Simulation summary

| formula | space group | functional | result |
|---|---|---|---|
| Ni7Pd3 | C2/m, #12 | r2SCAN | ⟨q_Bader⟩(Ni) 0.15 e; ⟨q_Bader⟩(Pd) -0.36 e |
| Y2Au3Sn2 | R-3m, #166 | r2SCAN | minimum gold–tin bond distance d_min 2.78 Å; minimum yttrium–gold bond distance d_min 2.93 Å |
| Cs4AsBr | C2/c, #15 | HSE06 | calculated minimum vertical gap between the valence and conduction bands 0.48 eV; calculated band gap in the presence of spin-orbit coupling 0.42 eV; calculated lowest direct energy gap with spin–orbit effects 0.46 eV |
| ScPd2Zn | I4/mmm, #139 | r2SCAN | unscreened plasma energy of the conduction electrons 4.93 eV; smallest eigenvalue of the unscreened plasma frequency tensor 3.59 eV; energy of the lowest-lying plasmon 12.17 eV; −Re(ε)/Im(ε) at a wavelength of 633 nm 0.10; opaque-surface solar absorptance α_sol 42 %; luminous transmittance of a 10 nm thick film 30 % |
| KCaP | P4/nmm, #129 | r2SCAN+rVV10 | density-of-states mass of conduction electrons 0.34 mₑ; effective density of states in the conduction band at 300 K 4.9e+18 cm^-3; gap to the next-higher conduction band 0.76 eV; hole effective mass 3.2 mₑ; valence-band density-of-states effective mass 5.4 mₑ; valence band effective density of states Nv at 300 K 3.2e+20 cm^-3 |
| C2H6N4S | C2/c, #15 | r2SCAN+rVV10 | minimum hydrogen–nitrogen bond distance d_min 1.01 Å; minimum carbon–nitrogen bond distance d_min 1.33 Å; minimum carbon–sulfur bond distance d_min 1.74 Å |
| NaTlMnCl5 | C2/c, #15 | r2SCAN+U+rVV10 | magnetic moment 0.5 μB/atom |
| La3Pt2Sn7 | Cmmm, #65 | r2SCAN | density of states at the Fermi level with spin-orbit coupling 0.33 per eV per atom |